Simulation summary

PBE+D3(BJ) predicts that substitutional I on the Te site (site 2 of 3) in arsenic telluride (As₂Te₃) (space group C2/m, no. 12) (1 out of 18) (remark: doubtful) has a substitution energy of -0.29 eV.
GGA-PBEsol predicts that substitutional C on the N site (next to 3 Ti and 3 Zr) in HfZrTiN₃ (space group P3m1, no. 156) (1 out of 12) has a substitution energy of 1.76 eV.
SevenNet-l3i5 (machine-learned potential) gives substitutional Te on the Sb site (next to 1 Ga and 3 In) in InGa₃AlSb₅ (space group Cm, no. 8) (1 out of 15) a substitution energy of -0.47 eV.
LDA gives substitutional Zr on the Nb site in NbWS₃Se (space group P3m1, no. 156) (1 out of 4) (remark: doubtful: it includes the strain energy of another functional's geometry) a substitution energy of -0.24 eV.
r²SCAN gives substitutional Ti on the Ta site in VTaC₂ (space group R3̄m, no. 166) (1 out of 7) (remark: doubtful: it includes the strain energy of another functional's geometry) a substitution energy of -0.98 eV.
LDA gives substitutional N on the O site (site 3 of 6) in ordered Ta₁.₅Nb₀.₅O₅ (space group Amm2, no. 38) (1 out of 20) (remark: doubtful: it includes the strain energy of another functional's geometry) a substitution energy of 4.98 eV.
GGA-PBE predicts that substitutional Mg on the Na site (13-fold site) in Na₂BaSi₄ (space group Ima2, no. 46) (1 out of 8) has a substitution energy of 1.01 eV.
GGA-PBEsol gives Cl substituting for S in zinc-blende ZnS (space group F-43m) (1 in 16) a substitution energy of 1.74 eV.
GGA-PBEsol gives substitutional Sr on the Ba site (site 3 of 3) in γ-Ba₄Ta₂O₉ (space group P6₃/m, no. 176) (1 out of 8) a substitution energy of -0.68 eV.
GGA-PBE gives substitutional Ir on the Pd site in vacancy-ordered double perovskite Cs₂PdI₆ (1 out of 4) (remark: doubtful: it includes the strain energy of another functional's geometry) a substitution energy of 0.64 eV.
MACE-MPA-0 (machine-learned potential) gives substitutional B on the Ge site in Si₄GeC₃ (space group P4̄3m, no. 215) (1 out of 4) a substitution energy of -2.23 eV.
revTPSS gives substitutional Cl on the Te site in alpha-molybdenum ditelluride (1 out of 16) (remark: doubtful: it includes the strain energy of another functional's geometry) a substitution energy of 0.19 eV.